DFT results

| Formula | System | Functional | Remark | Result |
|---|---|---|---|---|
| Si(100)-(2×1) passivated with one F per dimer atom (two per dimer) | etch step F2(g) → F (on a further Si and a further Si) + F (on the site's own Si), with the surface's Si-Si parted (the first reaction of F2 near the Si-Si back bond of (*Si)2SiF2; once the site has reacted with 1 F2), 1.18 nm² cell | RPBE//r2SCAN+rVV10 | not checked against measurements | initial-state adsorption energy E_ads (negative values indicate binding) 0.16 eV; ΔE_rxn (separated reactants → product) -4.98 eV |
| α-cristobalite SiO2(101) surface with 4.9 single silanols/nm² | etch step (*O)3TiF + H2O(g) → (*O)2TiF(OH)···*OH (H2O adding across the Ti-O back bond; Ti in place of the reacting Si atom), 1.63 nm² cell | HSE06-D3(BJ)//r2SCAN+rVV10 | not checked against measurements | binding energy of the reactant to the surface (negative if bound) -0.58 eV; ΔE (separated reactants → product) -0.07 eV; reaction energy ΔE at the best site identified (product minus isolated reactants) -0.32 eV |